Simulation summary

We ran r2SCAN on an O atom (bonded to 2 In and 2 Zn; 3.19 Å from the defect) at interstitial H (charge -1; as a hydroxyl; nearest metals Zn at 2.5 Å, Ga at 2.8 Å, In at 2.9 Å, Zn at 3.0 Å and Ga at 3.1 Å) in non-crystalline InGaZnO4 formed by cooling at 270 kelvin per picosecond (remark: such values missed their lab check; a learned potential made the glass; metals trap two of the electrons, and in HSE06 such forms are almost never as stable as charge +1; includes a lasting rearrangement of the glass) and found that its quadrupole coupling C_Q of ¹⁷O is 1.66 MHz and its field-gradient asymmetry η is 0.48.